DFT (PBEsol) predicts that In2S3 [R-3c] (-1.5% biaxial strain in the (11-20) plane) has an ε_⊥ (normal to the (11-20) plane) of 1.524 %.

PBE+D3(BJ) gives PdTeSe [P3m1] (+1% isotropic strain within the (11-20) plane) an ε_⊥ (normal to the (11-20) plane) of -0.975 %.

DFT (PBE) gives alpha-Ti3C2Si (+1.5% isotropic strain within the (11-20) plane) an ε_⊥ (normal to the (11-20) plane) of -0.742 %.

DFT (PBE) gives titanium niobium vanadium nitride (TiNbVN3) [P3m1] (+0.8% isotropic strain within the (11-20) plane) an ε_⊥ (normal to the (11-20) plane) of -0.411 %.

DFT (PBEsol) predicts that rhombohedral germanium telluride (+1.6% isotropic strain within the (11-20) plane) has an ε_⊥ (normal to the (11-20) plane) of -0.694 %.

DFT (PBEsol) predicts that hexagonal Na3Sb [P63/mmc] (+2.4% biaxial strain in the (11-20) plane) has an ε_⊥ (normal to the (11-20) plane) of -1.162 %.

DFT (PBE) predicts that indium gallium aluminum oxide (In2GaAlO6) [P-6m2] (-1.5% isotropic strain within the (11-20) plane) has an ε_⊥ (normal to the (11-20) plane) of 1.552 %.

DFT (PBEsol) gives hexagonal yttrium oxide [P-3m1] (+2% isotropic strain within the (11-20) plane) an ε_⊥ (normal to the (11-20) plane) of -1.839 %.

DFT (PBE) predicts that Al2AsSb [R3m] (+1% biaxial strain in the (11-20) plane) has an ε_⊥ (normal to the (11-20) plane) of -0.563 %.

DFT-LDA gives 2H delafossite copper gallium oxide (-0.5% isotropic strain within the (11-20) plane) an ε_⊥ (normal to the (11-20) plane) of 0.410 %.

DFT-LDA gives Hf3Mo3C2N4 [P3m1] (-0.75% isotropic strain within the (11-20) plane) an ε_⊥ (normal to the (11-20) plane) of 0.589 %.

PBE+D3(BJ) predicts that tungsten molybdenum rhenium sulfide (W2MoReS8) [P3m1] (+0.8% isotropic strain within the (11-20) plane) has an ε_⊥ (normal to the (11-20) plane) of -0.168 %.

DFT (PBEsol) gives wurtzite cadmium telluride [P63mc] (+2% isotropic strain within the (11-20) plane) an ε_⊥ (normal to the (11-20) plane) of -1.895 %.

DFT (PBE) gives 2H-aluminum nitride (-4.5% isotropic strain within the (11-20) plane) an ε_⊥ (normal to the (11-20) plane) of 3.591 %.

DFT (PBEsol) predicts that zirconium thallium carbide (Zr2TlC) [P63/mmc] (+3% isotropic strain within the (11-20) plane) has an ε_⊥ (normal to the (11-20) plane) of -1.326 %.

DFT (PBE) gives Sc2GaBi3 [P-6m2] (-1.5% biaxial strain in the (11-20) plane) an ε_⊥ (normal to the (11-20) plane) of 2.575 %.